{"formula": "baddeleyite (ZrO2)", "case": "Ga incorporated on the Zr sublattice adjacent to Ta incorporated on the Zr sublattice (Ga_Zr–Ta_Zr), charge -1, spin 1/2, about C1 symmetry, nucleus: Zr with 7 O at 2.04 to 2.28 Å, 3.42 Å from the atom with the most spin", "xc": "PBEsol on HSE06 geometries", "remark": "hardly checked against measurements for such a metal; the isotropic part lacks core polarization", "⁹¹Zr anisotropic hyperfine coupling constant b (A∥ = a + 2b) [MHz]": 0.61}
{"formula": "hydroxylated bixbyite Y2O3(111), with 3.1 bridging OH per nm²", "case": "reaction OH* + MeOH → OMe* + H2O (surface group's replacement), 1.94 nm² cell", "xc": "r²SCAN+rVV10", "vacuum-referenced highest occupied level of the unreacted slab [eV]": -5.14, "position of the initial slab's lowest empty electronic state relative to E_vac [eV]": -1.28, "change in the supercell dipole moment along the outward surface normal from the pre-reaction surface to the TS [e Å]": 0.05}
{"formula": "a bilayer of GaSe-type Ga2SeTe (Te-Ga-Ga-Se from the bottom) on GaSe-type Ga2SeTe (Se-Ga-Ga-Te from the bottom) sliding from AbbA BccB to AbbA CaaC stacking", "case": "sites lettered from the bottom, anions in capitals", "xc": "optB86b-vdW", "remark": "not checked against measurements; sensitive to the choice of valence shells", "interlayer cohesive energy [meV/Å^2]": 19.04, "energy barrier for interlayer sliding [meV per unit cell]": 17.86, "activation energy per unit area for layer sliding [meV/Å^2]": 1.332, "peak shear stress between the layers [MPa]": 296}
{"formula": "the reaction CO* → C* + O* on Co/Si-terminated CoSi(100) precovered with 3.4 CO per nm²", "case": "1.17 nm² cell", "xc": "harmonic transition-state theory on rev-vdW-DF2", "remark": "this method missed its lab check on clean surfaces' barriers", "log10 of the forward rate constant in s⁻¹ at 200 °C": -15.9, "log10 of the forward rate constant in s⁻¹ at 300 °C": -11.0, "log10 of the forward rate constant in s⁻¹ at 400 °C": -7.6, "log10 of the reactive uptake coefficient at 300 °C, excluding site blocking by the layer": -8.9}
{"formula": "Ir(acac)(CO)2(ads) → Ir(CH3C(O)CC(CH3)O)(CO)2(ads) + H(ads) on Ir(211) at a preadsorbed CO coverage of 7.7 nm⁻²", "case": "1.82 nm² cell, acac: acetylacetonate", "xc": "harmonic transition-state theory on RPBE//rev-vdW-DF2", "remark": "an adsorbed state may be short-lived; it may split as it lands; the barrier may be far too high, as the path may not begin at the reactant's lowest pose; may be too fast, as any rise to the separated fragments isn't counted; the reactant is unbound in this method, so this means little", "log10 of the forward rate constant in s⁻¹ at 200 °C": 7.1, "log10 of the forward rate constant in s⁻¹ at 300 °C": 8.2, "log10 of the forward rate constant in s⁻¹ at 400 °C": 8.9}
{"formula": "gas-phase reaction Ru(dmpd)2 + Si(NH2)4 → Ru(dmpd)(NH2) + Si(NH2)3(CH(C(CH2)(CH3))2)", "case": "second reactant: a molecular model of an amino group; surface modeled: silicon nitride; dmpd: 2,4-dimethylpentadienyl", "xc": "PW6B95-D3(BJ)//ωB97X-D3(BJ)", "remark": "not checked against measurements", "enthalpy change of the reaction at 298 K [kJ/mol]": 247.2}
{"formula": "clean Cu2O(111)", "case": "surface O atom (bonded to H and 3 Cu; donating an H bond to O; 0.4 Å below the adsorbate-free surface's top heavy atom) beside reacted 2,2,6,6-tetramethyl-3,5-heptanedione (enol) (split into C11H19O2 (on Cu) and H (on O)), adsorption density 0.81 nm⁻²", "xc": "r²SCAN ΔSCF on r²SCAN+rVV10 geometries", "remark": "its lab check passed, but had no case like this; another termination may be more stable; the surface is metastable, as it has a lower form; includes a rearrangement of the slab; other products may be lower", "BE(O 1s) relative to E_vac of the surface prior to adsorption (single-line experimental calibration) [eV]": 537.65, "binding energy offset of the oxygen 1s photoemission peak from the substrate's own peak [eV]": 1.92, "O 1s initial-state shift vs. the substrate line [eV]": 0.84, "relaxation contribution to the O 1s chemical shift with respect to the substrate peak [eV]": 1.08}
{"formula": "CdF2 (111) surface", "case": "reaction Cd(acac)* + F* → Cd vacancy + CdF(acac)(g) at a top Cd atom (originally bonded to 7 F), lateral cell area of 1.50 nm²", "xc": "rev-vdW-DF2//r²SCAN+rVV10", "remark": "not checked against measurements", "E_des of the etch product [eV]": 3.37}
{"formula": "rutile GeO2", "sg": "P42/mnm", "case": "W incorporated on the Ge sublattice (W_Ge), charge +1, spin 1/2, about D2h symmetry", "xc": "DD-PBE0 on HSE06 geometries", "total spin population on the Ge atoms [electrons]": 0.07, "total spin population on the O atoms [electrons]": 0.18, "total spin population on the W atoms [electrons]": 0.75}
{"formula": "the reaction SiCl4* → SiCl3* + Cl* on Si-terminated tetragonal WSi2(112) precovered with 9.6 CO per nm²", "case": "1.24 nm² cell", "xc": "optB88-vdW//rev-vdW-DF2", "remark": "the same calculation in rev-vdW-DF2 missed its lab check on clean surfaces' barriers; the surface itself rearranges; the layer rearranges into a lower form than its reference; the layer has a lower arrangement that the search missed; the barrier may be too high, as the path starts above the reactants' lowest state; counts from the reactant's rearranged layer; the top may be too high, as its layer is in a higher form than the reactant's; the search may have missed a lower arrangement of the layer; may include a further rebuilding of the surface; the layer is metastable; the barrier may be too low, as DFT didn't follow the whole path", "transition-state energy relative to the adsorbed reactant [eV]": 1.66}
{"formula": "Si(111) with one H bonded to every outermost Si atom", "case": "etch step (*Si)GeBr3 + Br(g) → *Si• + GeBr4(g) (Br• breaking the last Ge-Si back bond, from the Ge side), lateral cell area of 1.15 nm²", "xc": "r²SCAN+rVV10", "remark": "without the halogen atom's spin-orbit coupling", "ZPE correction to the transition-state energy (vs. separated reactants) [eV]": 0.00}
{"formula": "initially clean Ge(100)-p(2×2) (asymmetric dimers) with 6.3 Cl/nm² added", "case": "recoil ejection of GeCl from the surface, individual trajectory after a 6.591 eV surface-normal kick toward the vacuum on GeCl as a whole, linked to the slab by 3 Ge–Ge bonds, its Ge located 2.03 Å below the uppermost atom, 1.28 nm² cell at 0 K", "xc": "r²SCAN molecular dynamics", "increase in potential energy at t = 15.8 fs [eV]": 0.79, "increase in potential energy at t = 32.64 fs [eV]": 2.25, "increase in potential energy at t = 51.77 fs [eV]": 3.23, "increase in potential energy at t = 78.95 fs [eV]": 3.59, "increase in potential energy at t = 105.03 fs [eV]": 3.84, "increase in potential energy at t = 131.23 fs [eV]": 4.13}
{"formula": "sinoite (Si2N2O)", "case": "Ni incorporated on the Si sublattice (Ni_Si), charge +1, spin 5/2, about C1 symmetry, nucleus: Si with 1 O at 1.61 Å and 3 N at 1.71 to 1.74 Å, 3.09 Å from the atom with the most spin, mean of 2 alike", "xc": "r²SCAN on HSE06 geometries", "net unpaired spin inside the atomic Voronoi polyhedron [electrons]": 0.003}
{"formula": "decomposition of surface-bound RuCl2(CO)3 to surface-bound RuCl(CO)3 and Cl on Ru(0001) with 3.9 coadsorbed CH3 per nm²", "case": "simulation cell of 1.02 nm² in the surface plane", "xc": "optB88-vdW//rev-vdW-DF2", "remark": "the same calculation in rev-vdW-DF2 missed its lab check on clean surfaces' barriers", "apparent activation barrier, referenced to the gas-phase reactant [eV]": -4.38, "change in transition-state energy from the clean surface, with both energies relative to the gas [eV]": 0.34}
{"formula": "polar orthorhombic (Pca21) HfO2 with Ti on 12.5% of the cation sites", "case": "clamped to the polar phase's (111) plane at 0% biaxial strain, in its own lowest orientation, one quasi-random Hf28Ti4O64 cell", "xc": "r²SCAN+rVV10", "remark": "not checked against measurements", "min(apc, bpc, cpc) [Å]": 4.973, "median of the three pseudocubic lattice parameters [Å]": 5.015, "longest cell edge in the pseudocubic setting [Å]": 5.216}
{"formula": "ordered Sc0.125Al0.875N", "sg": "Cm", "case": "bismuth dopant on an aluminum site, ordered alloy, Wyckoff position 2a, neighbors: 4 N, mean distance 1.91 Å, optimal growth conditions for incorporation on this site, element-referenced chemical potentials Bi: 0 eV, Al: -2.23 eV", "xc": "r²SCAN with HSE06 band edges", "remark": "the host itself is unstable; the chemical potentials are unsure; an unsure finite-size correction; not checked against measurements", "formation energy at the VBM for charge state -4 [eV]": 24.68}
{"formula": "ordered Ga0.75Al0.25P", "sg": "P-43m", "case": "Si incorporated on the P sublattice (Si_P), ordered alloy", "xc": "HSE06", "remark": "not checked against measurements", "maximum stable charge state [e]": 0.00, "lowest stable charge state [e]": -1}
{"formula": "out-diffusion of hydrogen at the Al-terminated (001) surface of θ-CuAl2", "case": "H coverage 9.6 nm⁻² (7 per cell), least strongly bound atom, lowest-energy site at depth 2.15–5 Å → lowest-energy subsurface site at depth ≤ 2.15 Å, others stay on the surface", "xc": "RPBE on rescaled rev-vdW-DF2 geometries", "remark": "not checked against measurements; a lower minimum on the inner side makes the barrier from there higher; the saddle leads to a state with another adatom moved; not the effective barrier, as the route passes a lower minimum that would trap the atom", "saddle-point energy relative to the initial site, ZPE not included [eV]": 0.33}
{"formula": "single interstitial W atom in a-Ta39Al14N47", "case": "relaxation started from the biggest holes in the network, averaged over sites", "xc": "RPBE on r²SCAN geometries", "remark": "not checked against measurements; a learned potential made the glass", "dissolution energy relative to bulk W [eV]": 2.33}
{"formula": "gaseous [Al(NMe2)3]2", "case": "name: tris(dimethylamido)aluminium dimer", "xc": "binary-encounter-Bethe (BEB) theory on G0W0 levels//ωB97X-D3(BJ)", "remark": "not checked against measurements", "total cross section for ionization by electron impact at 50 eV [Å²]": 55.8, "total cross section for ionization by electron impact at 70 eV [Å²]": 58.7, "total cross section for ionization by electron impact at 100 eV [Å²]": 56.7, "total cross section for ionization by electron impact at 200 eV [Å²]": 44.6, "total cross section for ionization by electron impact at 500 eV [Å²]": 25.9, "total cross section for ionization by electron impact at 1000 eV [Å²]": 15.6}
{"formula": "β-Si3N4(0001) with 6.0 NH2 and 6.0 NH per nm²", "case": "band of the free N-H stretch of hydrogen-bonded NH2 bonded to Si (one mode per cell) at the reacting site before the step N-HfCl(NH2)2* + NH3 → N-Hf(NH2)3* + HCl (earlier: HfCl4 binds at N-H and loses Cl as HCl, then NH3 replaces the grafted group's Cl with NH2, releasing HCl (twice)), 1.5 nm² cell", "xc": "rev-vdW-DF2", "remark": "not checked against measurements", "integrated IR absorption intensity per cell, polarised along the surface normal [km/mol]": 0.8}
{"formula": "ZrCl4/GaP(110) adsorption system with a bare substrate", "case": "associative (non-dissociative) adsorption at 0.80 nm⁻²", "xc": "rev-vdW-DF2//r²SCAN+rVV10", "remark": "the same calculation in r2SCAN+rVV10 missed its lab check", "Ead (negative values indicate attraction to the surface) [eV]": -1.25}
{"formula": "zinc-blende InP", "sg": "F-43m", "case": "Bi on In's site, in its lowest form at each charge", "xc": "HSE06", "thermodynamic transition level ε(+2/+1) relative to the valence band maximum at a hydrostatic volumetric strain of -1.5% [eV]": 0.290, "thermodynamic transition level ε(+2/+1) relative to the valence band maximum at a hydrostatic volumetric strain of +1.5% [eV]": 0.274, "defect level E(+2/+1) − Ev, (001) biaxial strain of -2% [eV]": 0.215, "defect level E(+2/+1) − Ev, (001) biaxial strain of +2% [eV]": 0.144, "Fermi level above EV at which the stable charge state changes between +2 and +1, at -1% strain under uniaxial stress along [110] [eV]": 0.231, "Fermi level above EV at which the stable charge state changes between +2 and +1, at +1% strain under uniaxial stress along [110] [eV]": 0.245}
{"formula": "NiSi2", "sg": "Fm-3m", "case": "one added atom of indium, occupying a Si site after displacing its Si atom", "xc": "r2SCAN", "In Bader charge [e]": 0.59, "In magnetic moment [μ_B]": 0, "relaxation volume [Å³]": 27.9, "closest In-Ni contact [Å]": 2.52, "closest In-Si contact [Å]": 2.73}
{"formula": "gas-phase silylation reaction Hf(N(CH3)2)4 + SiH2Cl2 → Hf(N(CH3)2)3(SiHCl2) + HN(CH3)2", "xc": "transition-state theory with Eckart tunneling on ωB97M-V//ωB97X-D3(BJ)", "remark": "not checked against measurements; part of the path wasn't followed, so the barrier may be higher", "high-pressure-limit log₁₀(reaction efficiency per collision) at 100 °C": -15.6, "high-pressure-limit log₁₀(reaction efficiency per collision) at 200 °C": -13.6, "high-pressure-limit log₁₀(reaction efficiency per collision) at 300 °C": -12.2, "high-pressure-limit log₁₀(reaction efficiency per collision) at 400 °C": -11.3}
{"formula": "single B-for-Ti substitution 0.4 Å under the mixed Si–Ti termination of TiSi(210)", "case": "axis convention b < c < a, B does not stay on the substitutional site", "xc": "RPBE on rescaled rev-vdW-DF2 geometries", "remark": "the same calculation in rev-vdW-DF2 missed its lab check on pure metals", "E_form(B_Ti) with respect to BH3(g) − 3/2 H2(g) and solid Ti [eV]": 1.59, "segregation energy E_seg with respect to the same type of site at a depth of 5.1 Å (negative if this site is favoured) [eV]": -1.32}
{"formula": "bimolecular gas-phase exchange TiF4 + BBr3 → TiBrF3 + BBr2F", "xc": "ωB97X-D3(BJ)", "R_Ti–F (reacting bond in reactant 1) [Å]": 1.74, "Ti-F Mayer BO (reacting bond, reactant 1)": 0.98, "Hirshfeld charge of Ti in the first reactant [e]": 0.84, "B–Br bond length (reacting bond, second reactant) [Å]": 1.89, "MBO(B–Br) for the reacting bond in the second reactant": 1.38, "q_Hirshfeld(B) in reactant 2 [e]": 0.09}
{"formula": "InGaZnO4 (amorphous, quench rate = 270 K/ps)", "case": "O atom (bonded to 2 In and 1 Zn; 2.28 Å from the defect) at an O vacancy with one H 4.6 Å away (charge +1; as H on metal; the missing O was bonded to 1 In and 3 Zn; the metals nearest to the vacant site are Zn at 1.9 Å, Zn at 2.3 Å, In at 2.6 Å, Zn at 2.9 Å and Ga at 3.2 Å)", "xc": "HSE06 on r²SCAN geometries", "remark": "such values missed their lab check; a learned potential made the glass; includes a lasting rearrangement of the glass", "¹⁷O quadrupole coupling C_Q (eQV_zz/h) [MHz]": 6.05}
{"formula": "(101) face of α-cristobalite (SiO2) bearing 4.9 single silanols (≡Si–OH) per square nanometre", "case": "reaction O-AlMeCl* + N2O → O-AlCl(OMe)* + N2 (oxidant's insertion; following O-H* + AlMe2Cl → O-AlMeCl* + CH4; the grafted Al is bonded to one O and one OH of the surface), periodic cell with a 1.63 nm² cross section", "xc": "HSE06-D3(BJ)//r²SCAN+rVV10", "remark": "not checked against measurements", "E_ads before reaction (negative = bound) [eV]": -0.28, "overall reaction energy ΔE (isolated reactants → isolated products) [eV]": -3.43, "energy change on going from infinitely separated reactants to surface-bound products, before any desorb [eV]": -3.57, "desorption energy E_des of the gaseous product [eV]": 0.14}
{"formula": "reaction H2* → 2 H* on Al-terminated RuAl(100) precovered with 20.5 H per nm²", "case": "simulation cell of 1.07 nm² in the surface plane", "xc": "harmonic transition-state theory on RPBE//rev-vdW-DF2", "log10 of the forward rate constant in s⁻¹ at 200 °C": -0.4, "log10 of the forward rate constant in s⁻¹ at 300 °C": 1.8, "log10 of the forward rate constant in s⁻¹ at 400 °C": 3.3, "log10 kb (s⁻¹ per site, unit coverages) at 300 °C": 4.4, "log10 of the reactive uptake coefficient at 300 °C, excluding site blocking by the layer": -11.6}
{"formula": "Mo3Si", "sg": "Pm-3n", "case": "vacancy-mediated Ge diffusion, Mo-site species + V_Mo pair, chemical-potential range cut off by elemental precipitation or spontaneous vacancies, stability against other compounds not imposed", "xc": "optB86b-vdW on r²SCAN geometries", "remark": "the same calculation in r2SCAN missed its lab check; an upper bound; diffusion in real samples may be far faster", "activation energy of diffusion with equilibrium vacancies, Mo-rich [eV]": 3.69, "activation energy of diffusion with equilibrium vacancies, Si-rich [eV]": 3.29}
{"formula": "the reaction AlI3* → AlI2* + I* on Al/Ir-terminated IrAl(110) precovered with 2.9 PF3 per nm²", "case": "1.02 nm² cell", "xc": "rev-vdW-DF2", "remark": "this method missed its lab check on clean surfaces' barriers; the saddle has no imaginary mode on a rigid slab; the layer rearranges into a higher form than its reference, and a lower one may exist", "apparent activation barrier, referenced to the gas-phase reactant [eV]": -2.66, "change in transition-state energy from the clean surface, with both energies relative to the gas [eV]": 0.57}